Compound, Space group, System, Functional, Remark, Result
H loss from adsorbed (CH₃)₂NNH₂ to give CH₃N(CH₂)NH₂* and H* on Rh(111) after preadsorption of 1.9 C5H5 per nm², -, 1.57 nm² cell, rev-vdW-DF2, this method missed its lab check on clean surfaces' barriers; any barrier to entering the layer is left out, energy of the transition state relative to the gas-phase reactant -0.53 eV
"intermediate in the aqueous oxidation of the Si-Si bond of SiF-Si at a corner of a ten-atom cage cut from silicon and capped with H, as on a (111) face (a cluster model of silicon) by H2O2 with HF", -, "3 further explicit waters, etchant at 1 mol/L, its parts already together, multistep oxidation; at this point: adduct", ωB97M-V/SMD//B3LYP-D4, a structure keeps a stray imaginary mode, Si-Si Wiberg bond order (bond to the leaving group) 0.75; intrinsic atomic orbital charge on the central Si 0.77 e; intrinsic atomic orbital charge on the leaving Si 0.08 e; Si-O Wiberg bond order (new bond) 0.59
amorphous In-Ga oxide (In:Ga = 3:1), -, "O atom (bonded to 3 In and 1 Ga at 1.98 to 2.28 Å), defect-free, quenched sample 5", LAK on r2SCAN geometries, "such values missed their lab check; a learned potential made the glass; the sign means little, as η is near 1", quadrupole coupling C_Q of ¹⁷O -1.46 MHz
pristine rutile SnO₂(110), -, "ligand transfer O* + SiF4 → O-SiF3* + F*, which hands F to a top Sn atom (originally bonded to 5 O), 1.29 nm² cell", HSE06-D3(BJ)//r2SCAN+rVV10, not checked against measurements; sensitive to the slab's thickness, activation barrier (from the adsorbed state) 0.00 eV; transition-state energy (relative to the separated reactants) -0.89 eV; reverse barrier 0.95 eV; overall barrier (largest rise from any state to a later one) 0.00 eV
Ir(111) with a quarter monolayer of O adsorbed at fcc hollows in a (2×2) pattern, -, "C atom (in CO; bonded to O, and to Ir of the surface) of reacted Cr(CO)6 (split into C4CrO4 (on Ir), CO2 (with O from the slab, with no bond to the surface) and CO (on Ir)), coverage 0.98 per nm²", RPBE ΔSCF on r2SCAN+rVV10 geometries, "its lab check passed, but had no case like this; other products may be lower", "core-level C 1s binding energy (from the Fermi level, calibrated to one measured line) 285.94 eV"
"BF3 adsorbed on GaN(0001), with NH2 on three in four of the top Ga atoms and NH3 on the rest", -, "coverage 0.95 per nm², intact", r2SCAN+rVV10, not checked against measurements; the slab has an unscreened polarization field, adsorption energy (negative if bound) -1.22 eV
zirconium diboride (ZrB₂), "P6/mmm, No. 191", "Sn solute, rich limits set by the pure elements or spontaneous vacancies, ignoring other compounds", DFT-r2SCAN, not checked against measurements; may not be converged with the cell's size; this route is in doubt, "equilibrium activation energy of diffusion as an interstitial, from its most stable site (Zr-rich) 10.31 eV; equilibrium activation energy of diffusion as an interstitial, from its most stable site (B-rich) 12.12 eV"
"Ge(110), with one H on each top Ge atom", -, "etch step (*Ge)(*GeH)2GeF + HF(g) + HF(g) → (*GeH)2GeF2 + *GeH + HF(g) (HF breaking the Ge-Ge back bond, with a second HF as the proton's relay), 1.36 nm² cell", HSE06-D3(BJ)//r2SCAN+rVV10 with a ωB97M-V cluster correction, not checked against measurements, "co-adsorption energy of both molecules before reaction (negative if bound) -0.83 eV; reaction energy (from the separated reactants to the separated products) -0.02 eV; reaction energy (from the separated reactants to the adsorbed products, before desorption) -0.37 eV; desorption energy of the gaseous product 0.35 eV"